RbKNaAs [P6$_{3}$mc] by SevenNet-l3i5 (machine-learned potential) => volume 35.4 Å³ per atom
Sr$_{8}$TiRuO$_{12}$ [R$\bar{3}$] by GGA-PBEsol => volume 14.5 Å³ per atom
ZrSnS4 [P-4m2], -3% uniaxial strain along [001] by r²SCAN => volume 23.5 Å³ per atom
Nb$_{3}$Fe$_{8}$Zn [P3m1] by HISS (remark: not the ground state; doubtful) => volume 14.3 Å³ per atom
LuTaS$_{4}$ [P2/m] by r²SCAN+D3(BJ) => volume 22.2 Å³ per atom
NpCuS$_{2}$ [P2$_{1}$/c] by LDA => volume 17.1 Å³ per atom
SnZrS$_{2}$Se$_{2}$ [C2/m] by r²SCAN+D3(BJ) => volume 24.8 Å³ per atom
Pd$_{3}$Cu$_{2}$ [R$\bar{3}$m] by GGA-PBEsol => volume 13.4 Å³ per atom